Computed values

amorphous SiO2 with 1.4 free OH per nm², ligand transfer O* + BBr3 → O-BBr2* + Br*, which hands Br to a top Si atom (originally bonded to 4 O), 1.45 nm² cell
functional: r2SCAN+rVV10
remark: one patch of a glass that a learned potential made; the site is in a strained three-membered ring; the surface is metastable, as it has a lower form
zero-point correction to the activation barrier (from the adsorbed state): -0.01 eV
zero-point correction to the transition-state energy (relative to the separated reactants): -0.01 eV
zero-point correction to the adsorption energy before reaction: 0.02 eV
zero-point correction to the reaction energy (from the separated reactants to the product): 0.05 eV

SnF4(001), ligand transfer F* + SiCl3(CH3) → Cl* + SiFCl2(CH3), which hands Cl to a top Sn atom (originally bonded to 6 F), 1.65 nm² cell
functional: r2SCAN+rVV10
zero-point correction to the activation barrier (from the adsorbed state): 0.00 eV
zero-point correction to the transition-state energy (relative to the separated reactants): 0.02 eV
zero-point correction to the adsorption energy before reaction: 0.02 eV
zero-point correction to the reaction energy (from the separated reactants to the separated products): 0.01 eV

GaN(0001), with NH2 on three in four of the top Ga atoms and NH3 on the rest, etch step *Ga + *NH2 + HCl(g) → *Ga-Cl + NH3(g) (HCl turning NH2 into NH3), 1.05 nm² cell
functional: r2SCAN+rVV10
remark: the polar slab has an unscreened field; the saddle covers only a later part of the step; the saddle may be that of another motion
zero-point correction to the activation barrier (from the start of the path): 0.04 eV
zero-point correction to the transition-state energy (relative to the separated reactants): 0.23 eV

hydroxylated β-Ga2O3(010) with 5.8 terminal and 5.8 bridging OH/nm², reaction O-H* + Ta(NMe2)5 → O-Ta(NMe2)4* + HNMe2 (first ligand exchange), 1.37 nm² slab cell
functional: r2SCAN+rVV10
zero-point correction to the activation barrier (from the adsorbed state): -0.08 eV
zero-point correction to the transition-state energy (relative to the separated reactants): -0.08 eV
zero-point correction to the adsorption energy before reaction: 0.00 eV

bare W(110), reaction NMe2* → MeN=CH2* + H* (ligand's decomposition on a metal; following HNMe2 → NMe2* + H), 1.13 nm² cell
functional: r2SCAN+rVV10
zero-point correction to the activation barrier: -0.15 eV
zero-point correction to the reaction energy: -0.17 eV

fluorinated rutile SnO2(110) (4.7 nm⁻² terminal F, 4.7 nm⁻² bridging F), etch step *SnF2 + HCl(g) → *SnF2-Cl + H (on 1 O) (HCl splitting its H-Cl bond), one Sn whose initial neighbour distances are O 2.02, O 2.02, O 2.03, O 2.03, F 2.08, F 2.08 Å, in a 1.29 nm² cell
functional: r2SCAN+rVV10
remark: may be too low, as electrons may enter the slab's coarsely sampled conduction band; sensitive to the slab's thickness
zero-point correction to the activation barrier (from the adsorbed state): -0.01 eV
zero-point correction to the adsorption energy before reaction: 0.03 eV

NH2/NH-terminated β-Si3N4(10-10) (4.5 NH2/nm², 4.5 NH/nm²), etch step (*N)SiF3 + HF(g) + NH3(g) → *NH + NH3(g) + SiF4(g) (HF breaking the last Si-N back bond, with NH3 as the proton's relay; once the site has reacted with 2 HF; the site also has a dative bond to *NH2), periodic slab with a lateral area of 1.32 nm²
functional: r2SCAN+rVV10
zero-point correction to the activation barrier (from the adsorbed state): 0.00 eV
zero-point correction to the transition-state energy (relative to the separated reactants): 0.14 eV
zero-point correction to the co-adsorption energy of both molecules before reaction: 0.14 eV
zero-point correction to the reaction energy (from the separated reactants to the separated products): 0.04 eV

hydrogen-terminated AlN(0001) surface, reaction H2O(g) + H* → OH* + H2(g) (exchange with a surface group; the molecule's H atom bonds to the surface group's H atom, and the rest of the molecule stays on the surface) at a surface Al atom, H coverage of 3/4 monolayer, surface supercell of 1.00 nm²
functional: r2SCAN+rVV10
remark: the saddle covers only a later part of the step; the saddle may be that of another motion
zero-point correction to the activation barrier (from the adsorbed state): -0.12 eV
zero-point correction to the transition-state energy (relative to the separated reactants): -0.01 eV